DFT (r2SCAN) gives Pt2Ir6B8I (C2/m) a K_0 of 47 GPa.